Simulation summary

HCOOH* → CHOH* + O* on Ru(10-15) with 1.2 2,3-dimethylbutadiene molecules per nm² preadsorbed, 1.69 nm² cell, dmbd: 2,3-dimethylbutadiene
functional: harmonic transition-state theory on r²SCAN+rVV10//rev-vdW-DF2
remark: the same calculation in rev-vdW-DF2 missed its lab check on clean surfaces' barriers
log10 of the backward rate constant in s⁻¹ (300 °C, per site at unit coverages): -1.5

reaction Rh(CH2CHCHCH2)(Cp)* + O* → Rh(cyclo[CCHCHCHCH])(CH2CHCHCH2)* + OH* on Rh(211)
functional: harmonic transition-state theory on rev-vdW-DF2
remark: this method missed its lab check on barriers; an adsorbate's ring lies on the surface, and has nearly left its metal; DFT didn't follow the whole path
log10 of the backward rate constant in s⁻¹ (300 °C, per site at unit coverages): -9.8